First-principles data

Q: What does r2SCAN + SOC give for mobile electrons in H4O6P2Sr (space group P-1, No. 2)?
A: The Seebeck coefficient S at T = 900 K and doping concentration 1e+18 cm⁻³ is -800 μV K⁻¹, the Seebeck coefficient S at T = 900 K and doping concentration 1e+19 cm⁻³ is -602 μV K⁻¹, the Seebeck coefficient S at T = 900 K and doping concentration 1e+20 cm⁻³ is -404 μV K⁻¹ and the Seebeck coefficient S at T = 900 K and doping concentration 1e+21 cm⁻³ is -205 μV K⁻¹.

Task: estimate the HSE06 + SOC result for mobile electrons in strontium hafnium oxide SrHfO3 (space group Pnma, No. 62).
Answer: Seebeck coefficient S at T = 900 K and doping concentration 1e+18 cm⁻³ -673 μV K⁻¹, Seebeck coefficient S at T = 900 K and doping concentration 1e+19 cm⁻³ -475 μV K⁻¹, Seebeck coefficient S at T = 900 K and doping concentration 1e+20 cm⁻³ -284 μV K⁻¹ and Seebeck coefficient S at T = 900 K and doping concentration 1e+21 cm⁻³ -126 μV K⁻¹

Task: estimate the r2SCAN + SOC result for holes in AsGa3Se3 (space group Cm, No. 8) (remark: The undoped crystal's own electrons and holes change the coefficient by 10 μV/K or more up to 10¹⁸ per cm³ at 900 K, and the second set's often at heavier doping and lower temperature too. Those values hang on the gap, and on giving electrons and holes the same relaxation time. r2SCAN usually makes a gap too narrow. HSE06 gives these bands a gap of 1.31 eV).
Answer: Seebeck coefficient S at T = 900 K and doping concentration 1e+18 cm⁻³ 287 μV K⁻¹, Seebeck coefficient S at T = 900 K and doping concentration 1e+19 cm⁻³ 480 μV K⁻¹, Seebeck coefficient S at T = 900 K and doping concentration 1e+20 cm⁻³ 288 μV K⁻¹ and Seebeck coefficient S at T = 900 K and doping concentration 1e+21 cm⁻³ 91 μV K⁻¹

Task: estimate the HSE06 + SOC result for holes in Ge3O8Sn (space group Immm, No. 71).
Answer: Seebeck coefficient S at T = 900 K and doping concentration 1e+18 cm⁻³ 690 μV K⁻¹, Seebeck coefficient S at T = 900 K and doping concentration 1e+19 cm⁻³ 492 μV K⁻¹, Seebeck coefficient S at T = 900 K and doping concentration 1e+20 cm⁻³ 298 μV K⁻¹ and Seebeck coefficient S at T = 900 K and doping concentration 1e+21 cm⁻³ 131 μV K⁻¹

Q: What does HSE06 + SOC give for holes in Sr2Sn(Se4)(OH)6·6H2O (space group P-1, No. 2)?
A: The Seebeck coefficient S at T = 900 K and doping concentration 1e+18 cm⁻³ is 718 μV K⁻¹, the Seebeck coefficient S at T = 900 K and doping concentration 1e+19 cm⁻³ is 532 μV K⁻¹, the Seebeck coefficient S at T = 900 K and doping concentration 1e+20 cm⁻³ is 333 μV K⁻¹ and the Seebeck coefficient S at T = 900 K and doping concentration 1e+21 cm⁻³ is 127 μV K⁻¹.

Task: estimate the r2SCAN + SOC result for holes in silver titanium fluoride AgTiF5 (space group Immm, No. 71).
Answer: Seebeck coefficient S at T = 900 K and doping concentration 1e+18 cm⁻³ 842 μV K⁻¹, Seebeck coefficient S at T = 900 K and doping concentration 1e+19 cm⁻³ 645 μV K⁻¹, Seebeck coefficient S at T = 900 K and doping concentration 1e+20 cm⁻³ 446 μV K⁻¹ and Seebeck coefficient S at T = 900 K and doping concentration 1e+21 cm⁻³ 246 μV K⁻¹

Q: What does r2SCAN + SOC give for mobile electrons in Ag5Cl2PS4 (space group Amm2, No. 38)?
A: The Seebeck coefficient S at T = 900 K and doping concentration 1e+18 cm⁻³ is -469 μV K⁻¹, the Seebeck coefficient S at T = 900 K and doping concentration 1e+19 cm⁻³ is -275 μV K⁻¹ and the Seebeck coefficient S at T = 900 K and doping concentration 1e+20 cm⁻³ is -109 μV K⁻¹.

Q: What does HSE06 + SOC give for mobile electrons in OSeZr (space group P213, No. 198)?
A: The Seebeck coefficient S at T = 900 K and doping concentration 1e+18 cm⁻³ is -766 μV K⁻¹, the Seebeck coefficient S at T = 900 K and doping concentration 1e+19 cm⁻³ is -568 μV K⁻¹, the Seebeck coefficient S at T = 900 K and doping concentration 1e+20 cm⁻³ is -370 μV K⁻¹ and the Seebeck coefficient S at T = 900 K and doping concentration 1e+21 cm⁻³ is -176 μV K⁻¹.

Task: estimate the r2SCAN + SOC result for holes in lead tin telluride Pb7SnTe8 (space group Fm-3m, No. 225) (remark: The undoped crystal's own electrons and holes change the coefficient by 10 μV/K or more up to 10¹⁹ per cm³ at 300 K, up to 10¹⁹ at 600 K and up to 10²⁰ at 900 K, and the second set's often at heavier doping and lower temperature too. Those values, of which some even have their sign reversed, hang on the overlap, and on giving electrons and holes the same relaxation time. r2SCAN can close a real gap. HSE06 gives these bands no gap).
Answer: Seebeck coefficient S at T = 900 K and doping concentration 1e+18 cm⁻³ -29 μV K⁻¹, Seebeck coefficient S at T = 900 K and doping concentration 1e+19 cm⁻³ 15 μV K⁻¹, Seebeck coefficient S at T = 900 K and doping concentration 1e+20 cm⁻³ 210 μV K⁻¹ and Seebeck coefficient S at T = 900 K and doping concentration 1e+21 cm⁻³ 106 μV K⁻¹

Task: estimate the r2SCAN + SOC result for mobile electrons in magnesium aluminum selenide Mg2Al2Se5 (space group P-3m1, No. 164).
Answer: Seebeck coefficient S at T = 900 K and doping concentration 1e+18 cm⁻³ -621 μV K⁻¹, Seebeck coefficient S at T = 900 K and doping concentration 1e+19 cm⁻³ -429 μV K⁻¹, Seebeck coefficient S at T = 900 K and doping concentration 1e+20 cm⁻³ -265 μV K⁻¹ and Seebeck coefficient S at T = 900 K and doping concentration 1e+21 cm⁻³ -120 μV K⁻¹

Q: What does r2SCAN + SOC give for mobile electrons in AlGaP2S8 (space group P222, No. 16)?
A: The Seebeck coefficient S at T = 900 K and doping concentration 1e+18 cm⁻³ is -806 μV K⁻¹, the Seebeck coefficient S at T = 900 K and doping concentration 1e+19 cm⁻³ is -608 μV K⁻¹, the Seebeck coefficient S at T = 900 K and doping concentration 1e+20 cm⁻³ is -410 μV K⁻¹ and the Seebeck coefficient S at T = 900 K and doping concentration 1e+21 cm⁻³ is -215 μV K⁻¹.

Task: estimate the HSE06 + SOC result for holes in rubidium platinum sulfide RbPt2S3 (space group R-3m, No. 166).
Answer: Seebeck coefficient S at T = 900 K and doping concentration 1e+18 cm⁻³ 793 μV K⁻¹, Seebeck coefficient S at T = 900 K and doping concentration 1e+19 cm⁻³ 595 μV K⁻¹, Seebeck coefficient S at T = 900 K and doping concentration 1e+20 cm⁻³ 397 μV K⁻¹ and Seebeck coefficient S at T = 900 K and doping concentration 1e+21 cm⁻³ 201 μV K⁻¹

Task: estimate the r2SCAN + SOC result for holes in BaMgO8S2 (space group R-3, No. 148) (remark: The holes are so heavy that they may hop rather than move in bands, which the calculation assumes).
Answer: Seebeck coefficient S at T = 900 K and doping concentration 1e+18 cm⁻³ 877 μV K⁻¹, Seebeck coefficient S at T = 900 K and doping concentration 1e+19 cm⁻³ 679 μV K⁻¹, Seebeck coefficient S at T = 900 K and doping concentration 1e+20 cm⁻³ 480 μV K⁻¹ and Seebeck coefficient S at T = 900 K and doping concentration 1e+21 cm⁻³ 284 μV K⁻¹

Q: What does r2SCAN + SOC give for holes in strontium calcium titanium oxide SrCa3Ti4O12 (space group Pm, No. 6)?
A: The Seebeck coefficient S at T = 900 K and doping concentration 1e+18 cm⁻³ is 880 μV K⁻¹, the Seebeck coefficient S at T = 900 K and doping concentration 1e+19 cm⁻³ is 682 μV K⁻¹, the Seebeck coefficient S at T = 900 K and doping concentration 1e+20 cm⁻³ is 483 μV K⁻¹ and the Seebeck coefficient S at T = 900 K and doping concentration 1e+21 cm⁻³ is 287 μV K⁻¹.

Task: estimate the HSE06 + SOC result for holes in GeIn2S4 (space group C2/m, No. 12).
Answer: Seebeck coefficient S at T = 900 K and doping concentration 1e+18 cm⁻³ 660 μV K⁻¹, Seebeck coefficient S at T = 900 K and doping concentration 1e+19 cm⁻³ 482 μV K⁻¹, Seebeck coefficient S at T = 900 K and doping concentration 1e+20 cm⁻³ 287 μV K⁻¹ and Seebeck coefficient S at T = 900 K and doping concentration 1e+21 cm⁻³ 114 μV K⁻¹

Q: What does r2SCAN + SOC give for electrons in Ba2Sc2O5 (space group P4/mmm)?
A: The Seebeck coefficient S at T = 900 K and doping concentration 1e+18 cm⁻³ is -599 μV K⁻¹, the Seebeck coefficient S at T = 900 K and doping concentration 1e+19 cm⁻³ is -402 μV K⁻¹, the Seebeck coefficient S at T = 900 K and doping concentration 1e+20 cm⁻³ is -212 μV K⁻¹ and the Seebeck coefficient S at T = 900 K and doping concentration 1e+21 cm⁻³ is -67 μV K⁻¹.

Q: What does r2SCAN + SOC give for electrons in PdSnSe4 (space group C2/m) (remark: The undoped crystal's own electrons and holes change the coefficient by 10 μV/K or more up to 10¹⁹ per cm³ at 300 K, up to 10²⁰ at 600 K and up to 10²⁰ at 900 K, and the second set's often at heavier doping and lower temperature too. Those values hang on the gap, and on giving electrons and holes the same relaxation time. r2SCAN usually makes a gap too narrow. HSE06 gives these bands a gap of 0.32 eV)?
A: The Seebeck coefficient S at T = 900 K and doping concentration 1e+18 cm⁻³ is -16 μV K⁻¹, the Seebeck coefficient S at T = 900 K and doping concentration 1e+19 cm⁻³ is -31 μV K⁻¹, the Seebeck coefficient S at T = 900 K and doping concentration 1e+20 cm⁻³ is -155 μV K⁻¹ and the Seebeck coefficient S at T = 900 K and doping concentration 1e+21 cm⁻³ is -166 μV K⁻¹.

Task: estimate the r2SCAN + SOC result for electrons in ScGeSe3 (space group Cmc21) (remark: The undoped crystal's own electrons and holes change the coefficient by 10 μV/K or more up to 10²¹ per cm³ at 300 K, up to 10²¹ at 600 K and up to 10²¹ at 900 K, and the second set's often at heavier doping and lower temperature too. Those values, of which some even have their sign reversed, hang on the overlap, and on giving electrons and holes the same relaxation time. r2SCAN can close a real gap. HSE06 gives these bands no gap).
Answer: Seebeck coefficient S at T = 900 K and doping concentration 1e+18 cm⁻³ -1 μV K⁻¹, Seebeck coefficient S at T = 900 K and doping concentration 1e+19 cm⁻³ 0 μV K⁻¹, Seebeck coefficient S at T = 900 K and doping concentration 1e+20 cm⁻³ 0 μV K⁻¹ and Seebeck coefficient S at T = 900 K and doping concentration 1e+21 cm⁻³ 3 μV K⁻¹

Task: estimate the r2SCAN + SOC result for mobile electrons in eitelite C2MgNa2O6.
Answer: Seebeck coefficient S at T = 900 K and doping concentration 1e+18 cm⁻³ -670 μV K⁻¹, Seebeck coefficient S at T = 900 K and doping concentration 1e+19 cm⁻³ -472 μV K⁻¹, Seebeck coefficient S at T = 900 K and doping concentration 1e+20 cm⁻³ -278 μV K⁻¹ and Seebeck coefficient S at T = 900 K and doping concentration 1e+21 cm⁻³ -109 μV K⁻¹

Task: estimate the r2SCAN + SOC result for mobile electrons in potassium selenide K2Se3 (space group Cmc21, No. 36) (remark: The undoped crystal's own electrons and holes change the coefficient by 10 μV/K or more up to 10¹⁸ per cm³ at 900 K, and the second set's often at heavier doping and lower temperature too. Those values hang on the gap, and on giving electrons and holes the same relaxation time. r2SCAN usually makes a gap too narrow. HSE06 gives these bands a gap of 1.49 eV).
Answer: Seebeck coefficient S at T = 900 K and doping concentration 1e+18 cm⁻³ -520 μV K⁻¹, Seebeck coefficient S at T = 900 K and doping concentration 1e+19 cm⁻³ -425 μV K⁻¹, Seebeck coefficient S at T = 900 K and doping concentration 1e+20 cm⁻³ -233 μV K⁻¹ and Seebeck coefficient S at T = 900 K and doping concentration 1e+21 cm⁻³ -63 μV K⁻¹

Task: estimate the HSE06 + SOC result for holes in barium strontium scandium oxide BaSr2Sc2O6 (space group I4/mmm, No. 139).
Answer: Seebeck coefficient S at T = 900 K and doping concentration 1e+18 cm⁻³ 744 μV K⁻¹, Seebeck coefficient S at T = 900 K and doping concentration 1e+19 cm⁻³ 546 μV K⁻¹, Seebeck coefficient S at T = 900 K and doping concentration 1e+20 cm⁻³ 349 μV K⁻¹ and Seebeck coefficient S at T = 900 K and doping concentration 1e+21 cm⁻³ 168 μV K⁻¹

Task: estimate the HSE06 + SOC result for holes in BaF7P (space group P-1, No. 2).
Answer: Seebeck coefficient S at T = 900 K and doping concentration 1e+18 cm⁻³ 762 μV K⁻¹, Seebeck coefficient S at T = 900 K and doping concentration 1e+19 cm⁻³ 564 μV K⁻¹, Seebeck coefficient S at T = 900 K and doping concentration 1e+20 cm⁻³ 365 μV K⁻¹ and Seebeck coefficient S at T = 900 K and doping concentration 1e+21 cm⁻³ 161 μV K⁻¹

Task: estimate the r2SCAN + SOC result for mobile electrons in GeSeTe (space group Immm, No. 71) (remark: The undoped crystal's own electrons and holes change the coefficient by 10 μV/K or more up to 10²¹ per cm³ at 300 K, up to 10²¹ at 600 K and up to 10²¹ at 900 K, and the second set's often at heavier doping and lower temperature too. Those values, of which some even have their sign reversed, hang on the overlap, and on giving electrons and holes the same relaxation time. r2SCAN can close a real gap).
Answer: Seebeck coefficient S at T = 900 K and doping concentration 1e+18 cm⁻³ 4 μV K⁻¹, Seebeck coefficient S at T = 900 K and doping concentration 1e+19 cm⁻³ 3 μV K⁻¹, Seebeck coefficient S at T = 900 K and doping concentration 1e+20 cm⁻³ 0 μV K⁻¹ and Seebeck coefficient S at T = 900 K and doping concentration 1e+21 cm⁻³ -33 μV K⁻¹

Task: estimate the HSE06 + SOC result for electrons in MgB12C2 (space group Imma).
Answer: Seebeck coefficient S at T = 900 K and doping concentration 1e+18 cm⁻³ -692 μV K⁻¹, Seebeck coefficient S at T = 900 K and doping concentration 1e+19 cm⁻³ -494 μV K⁻¹, Seebeck coefficient S at T = 900 K and doping concentration 1e+20 cm⁻³ -299 μV K⁻¹ and Seebeck coefficient S at T = 900 K and doping concentration 1e+21 cm⁻³ -119 μV K⁻¹

Q: What does HSE06 + SOC give for mobile electrons in As4BeSi2Zn (space group I-4, No. 82)?
A: The Seebeck coefficient S at T = 900 K and doping concentration 1e+18 cm⁻³ is -652 μV K⁻¹, the Seebeck coefficient S at T = 900 K and doping concentration 1e+19 cm⁻³ is -454 μV K⁻¹, the Seebeck coefficient S at T = 900 K and doping concentration 1e+20 cm⁻³ is -262 μV K⁻¹ and the Seebeck coefficient S at T = 900 K and doping concentration 1e+21 cm⁻³ is -110 μV K⁻¹.

Q: What does HSE06 give for holes in dysprosium molybdenum boride DyMoB4 (space group Pbam, No. 55)?
A: The Seebeck coefficient S at T = 900 K and doping concentration 1e+18 cm⁻³ is -11 μV K⁻¹, the Seebeck coefficient S at T = 900 K and doping concentration 1e+19 cm⁻³ is 117 μV K⁻¹, the Seebeck coefficient S at T = 900 K and doping concentration 1e+20 cm⁻³ is 264 μV K⁻¹ and the Seebeck coefficient S at T = 900 K and doping concentration 1e+21 cm⁻³ is 103 μV K⁻¹.

Task: estimate the HSE06 + SOC result for mobile electrons in aluminum germanide Al6Ge5 (space group R-3c, No. 167).
Answer: Seebeck coefficient S at T = 900 K and doping concentration 1e+18 cm⁻³ -342 μV K⁻¹, Seebeck coefficient S at T = 900 K and doping concentration 1e+19 cm⁻³ -492 μV K⁻¹, Seebeck coefficient S at T = 900 K and doping concentration 1e+20 cm⁻³ -310 μV K⁻¹ and Seebeck coefficient S at T = 900 K and doping concentration 1e+21 cm⁻³ -132 μV K⁻¹

Q: What does r2SCAN + SOC give for holes in barium gallium hafnium oxide Ba3Ga2HfO8 (space group P-3m1, No. 164) (remark: The holes are so heavy that they may hop rather than move in bands, which the calculation assumes)?
A: The Seebeck coefficient S at T = 900 K and doping concentration 1e+18 cm⁻³ is 826 μV K⁻¹, the Seebeck coefficient S at T = 900 K and doping concentration 1e+19 cm⁻³ is 628 μV K⁻¹, the Seebeck coefficient S at T = 900 K and doping concentration 1e+20 cm⁻³ is 430 μV K⁻¹ and the Seebeck coefficient S at T = 900 K and doping concentration 1e+21 cm⁻³ is 232 μV K⁻¹.

Q: What does r2SCAN + SOC give for holes in Ba2DySbO6 (space group Fm-3m)?
A: The Seebeck coefficient S at T = 900 K and doping concentration 1e+18 cm⁻³ is 848 μV K⁻¹, the Seebeck coefficient S at T = 900 K and doping concentration 1e+19 cm⁻³ is 650 μV K⁻¹, the Seebeck coefficient S at T = 900 K and doping concentration 1e+20 cm⁻³ is 452 μV K⁻¹ and the Seebeck coefficient S at T = 900 K and doping concentration 1e+21 cm⁻³ is 253 μV K⁻¹.

Q: What does HSE06 + SOC give for holes in Ge2SiO6 (space group C2/c) (remark: The holes are so heavy that they may hop rather than move in bands, which the calculation assumes)?
A: The Seebeck coefficient S at T = 900 K and doping concentration 1e+18 cm⁻³ is 825 μV K⁻¹, the Seebeck coefficient S at T = 900 K and doping concentration 1e+19 cm⁻³ is 627 μV K⁻¹, the Seebeck coefficient S at T = 900 K and doping concentration 1e+20 cm⁻³ is 428 μV K⁻¹ and the Seebeck coefficient S at T = 900 K and doping concentration 1e+21 cm⁻³ is 226 μV K⁻¹.

Q: What does HSE06 + SOC give for electrons in MgMoTeO6 (space group P21212)?
A: The Seebeck coefficient S at T = 900 K and doping concentration 1e+18 cm⁻³ is -779 μV K⁻¹, the Seebeck coefficient S at T = 900 K and doping concentration 1e+19 cm⁻³ is -580 μV K⁻¹, the Seebeck coefficient S at T = 900 K and doping concentration 1e+20 cm⁻³ is -383 μV K⁻¹ and the Seebeck coefficient S at T = 900 K and doping concentration 1e+21 cm⁻³ is -190 μV K⁻¹.

Q: What does r2SCAN + SOC give for holes in gallium sulfide Ga7S10 (space group R32, No. 155) (remark: The holes are so heavy that they may hop rather than move in bands, which the calculation assumes)?
A: The Seebeck coefficient S at T = 900 K and doping concentration 1e+18 cm⁻³ is 795 μV K⁻¹, the Seebeck coefficient S at T = 900 K and doping concentration 1e+19 cm⁻³ is 597 μV K⁻¹, the Seebeck coefficient S at T = 900 K and doping concentration 1e+20 cm⁻³ is 398 μV K⁻¹ and the Seebeck coefficient S at T = 900 K and doping concentration 1e+21 cm⁻³ is 199 μV K⁻¹.